According to r²SCAN+rVV10, harmonic, B2 barium telluride has a r2SCAN frequency of the lowest optical mode at Γ (negative values denote imaginary frequencies) of 74 cm-1, a highest q = 0 phonon frequency from the analytic part of the r2SCAN dynamical matrix of 74 cm-1, a r2SCAN minimum phonon frequency ω$_{min}$ over cell-doubling modes (< 0 if imaginary) of 30 cm-1, a frequency of the leading phonon instability in r²SCAN (negative, 0 if no mode is unstable) of 0 cm-1, a maximum phonon frequency (r2SCAN) of 133 cm-1 and a ⟨ω$_{ph}$⟩ (r2SCAN) of 74 cm-1.
According to r²SCAN, harmonic, fluorite-type strontium bromide has a r2SCAN frequency of the lowest optical mode at Γ (negative values denote imaginary frequencies) of 104 cm-1, a highest q = 0 phonon frequency from the analytic part of the r2SCAN dynamical matrix of 115 cm-1, a r2SCAN minimum phonon frequency ω$_{min}$ over cell-doubling modes (< 0 if imaginary) of 35 cm-1, a frequency of the leading phonon instability in r²SCAN (negative, 0 if no mode is unstable) of 0 cm-1, a maximum phonon frequency (r2SCAN) of 168 cm-1 and a ⟨ω$_{ph}$⟩ (r2SCAN) of 92 cm-1.
At the r²SCAN+rVV10, harmonic level, cubic perovskite RbPbCl3 [Pm-3m] shows a r2SCAN frequency of the lowest optical mode at Γ (negative values denote imaginary frequencies) of -40 cm-1, a highest q = 0 phonon frequency from the analytic part of the r2SCAN dynamical matrix of 148 cm-1, a r2SCAN minimum phonon frequency ω$_{min}$ over cell-doubling modes (< 0 if imaginary) of -63 cm-1, a frequency of the leading phonon instability in r²SCAN (negative, 0 if no mode is unstable) of -63 cm-1 and a maximum phonon frequency (r2SCAN) of 278 cm-1.
At the r²SCAN, harmonic level, Zr3N4 [C2/m] shows a r2SCAN frequency of the lowest optical mode at Γ (negative values denote imaginary frequencies) of 108 cm-1, a highest q = 0 phonon frequency from the analytic part of the r2SCAN dynamical matrix of 737 cm-1, a r2SCAN minimum phonon frequency ω$_{min}$ over cell-doubling modes (< 0 if imaginary) of 67 cm-1, a frequency of the leading phonon instability in r²SCAN (negative, 0 if no mode is unstable) of 0 cm-1, a maximum phonon frequency (r2SCAN) of 763 cm-1 and a ⟨ω$_{ph}$⟩ (r2SCAN) of 371 cm-1.
According to r²SCAN, harmonic, Co$_6$Ta$_6$Si [R$\bar{3}$m] has a r2SCAN frequency of the lowest optical mode at Γ (negative values denote imaginary frequencies) of 71 cm-1, a highest q = 0 phonon frequency from the analytic part of the r2SCAN dynamical matrix of 416 cm-1, a r2SCAN minimum phonon frequency ω$_{min}$ over cell-doubling modes (< 0 if imaginary) of 47 cm-1, a frequency of the leading phonon instability in r²SCAN (negative, 0 if no mode is unstable) of 0 cm-1, a maximum phonon frequency (r2SCAN) of 417 cm-1 and a ⟨ω$_{ph}$⟩ (r2SCAN) of 185 cm-1.
According to r²SCAN, harmonic, GaBiO$_3$ [Pnma] has a r2SCAN frequency of the lowest optical mode at Γ (negative values denote imaginary frequencies) of -53 cm-1, a highest q = 0 phonon frequency from the analytic part of the r2SCAN dynamical matrix of 654 cm-1, a r2SCAN minimum phonon frequency ω$_{min}$ over cell-doubling modes (< 0 if imaginary) of -58 cm-1, a frequency of the leading phonon instability in r²SCAN (negative, 0 if no mode is unstable) of -58 cm-1 and a maximum phonon frequency (r2SCAN) of 654 cm-1.
At the r²SCAN+rVV10, harmonic level, VBi$_2$KO$_6$ [Cc] shows a r2SCAN frequency of the lowest optical mode at Γ (negative values denote imaginary frequencies) of 44 cm-1, a highest q = 0 phonon frequency from the analytic part of the r2SCAN dynamical matrix of 872 cm-1, a r2SCAN minimum phonon frequency ω$_{min}$ over cell-doubling modes (< 0 if imaginary) of 30 cm-1, a frequency of the leading phonon instability in r²SCAN (negative, 0 if no mode is unstable) of 0 cm-1, a maximum phonon frequency (r2SCAN) of 892 cm-1 and a ⟨ω$_{ph}$⟩ (r2SCAN) of 304 cm-1.
According to r²SCAN, harmonic, Zr$_2$CN$_4$ [P$\bar{3}$m1] has a r2SCAN frequency of the lowest optical mode at Γ (negative values denote imaginary frequencies) of 150 cm-1, a highest q = 0 phonon frequency from the analytic part of the r2SCAN dynamical matrix of 2106 cm-1, a r2SCAN minimum phonon frequency ω$_{min}$ over cell-doubling modes (< 0 if imaginary) of 22 cm-1, a frequency of the leading phonon instability in r²SCAN (negative, 0 if no mode is unstable) of 0 cm-1, a maximum phonon frequency (r2SCAN) of 2233 cm-1 and a ⟨ω$_{ph}$⟩ (r2SCAN) of 503 cm-1.